First-principles data

Compound & Symmetry & System & Method & Density of states within about 0.4 eV of the Fermi level [states/eV per atom] \\
\hline
B1 C3 Nb6 & C2 & neutral Nb-site vacancy (site 4 of 4), 30-atom cell & LDA & 0.420 \\
As1 Pd2 & P31m & neutral Pd-site vacancy (11-fold site), 27-atom cell & r²SCAN & 0.490 \\
ZrZn2Ga & P4/mmm & neutral Zn-on-Zr antisite, 32-atom cell & LDA & 0.371 \\
CoTe$_{2}$ (cobalt ditelluride) & Pnnm & neutral H at an interstitial site, 24-atom cell & GGA-PBE & 0.722 \\
MnP-type platinum silicide & - & - & GGA-PBEsol & 0.238 \\
Hg1 Pd2 Te3 & P$\bar{3}$m1 & - & PW91 & 0.329 \\
TiNbCuAl5 & P4/mmm & neutral Cu vacancy, 32-atom cell & optB88-vdW & 0.693 \\
As1 Pd1 Se1 & P2$_{1}$3 & - & r²SCAN & 0.427 \\